{"compound": "Si2N2O", "system": "recoiling Si atom, sinoite structure, axes c < b < a, bonded to 3 N and 1 O, 200-atom cell at 0 K, kicked about 3° off [-100], 15° from pointing at a bonded neighbour, on a line that passes 0.2 Å from the Si atom 3.1 Å ahead", "method": "r2SCAN molecular dynamics", "remark": "this method missed its lab check in oxides; from the kinematics of one head-on collision with a free atom", "threshold Xe ion energy for any lasting displacement damage [eV]": 44.8, "minimum incident electron energy to transfer the threshold displacement energy (any surviving defect) [keV]": 264}